Computed values

Pt3S (Cmcm) | vdW-DF-cx (remark: doubtful: it includes the strain energy of another functional's geometry) | formation enthalpy: 0.02 eV/atom
Sb2CrO2Se3 (I4/mmm) | r2SCAN meta-GGA | formation enthalpy: -0.69 eV/atom
Ga6As5Sb (P-4m2) | HSE06 hybrid DFT (remark: doubtful: it includes the strain energy of another functional's geometry) | formation enthalpy: -0.41 eV/atom
Ru3Rh2Al5 (P2/m) | r2SCAN meta-GGA | formation enthalpy: -0.93 eV/atom
MgAl2Se4 (R-3m) | vdW-DF3-opt2 | formation enthalpy: -0.98 eV/atom
CaAg5 (P6/mmm) | r2SCAN+SOC (remark: doubtful: it includes the strain energy of another functional's geometry) | formation enthalpy: -0.15 eV/atom
Sr2Ca4TeSe2S3 (C2) | optB86b-vdW (remark: doubtful: it includes the strain energy of another functional's geometry) | formation enthalpy: -2.14 eV/atom
Zn2PbO4 (Cmmm) | rSCAN (remark: doubtful: it includes the strain energy of another functional's geometry) | formation enthalpy: -1.37 eV/atom
Cu2In2S3Te (C2) | HSE06 hybrid DFT (remark: doubtful: it includes the strain energy of another functional's geometry) | formation enthalpy: -0.54 eV/atom
NaKS (P4/nmm) | r2SCAN meta-GGA | formation enthalpy: -1.06 eV/atom
CdCoNiPb (F-43m) | DFT (PBEsol) | formation enthalpy: 0.30 eV/atom
AgCu (P6_3/mmc) | vdW-DF3-opt2 (remark: doubtful: it includes the strain energy of another functional's geometry) | formation enthalpy: 0.35 eV/atom
Hf3N (P6_322) | r2SCAN+SOC | formation enthalpy: -1.05 eV/atom
WTa2Mo3 (Cmm2) | SOGGA | formation enthalpy: -0.04 eV/atom
Cs2Li2Cd2Se3S (C2) | DFT-LDA (remark: doubtful: it includes the strain energy of another functional's geometry) | formation enthalpy: -1.17 eV/atom
MgHg3ZnS5 (R3m) | MACE-MPA-0 (machine-learned potential) | formation enthalpy: -0.50 eV/atom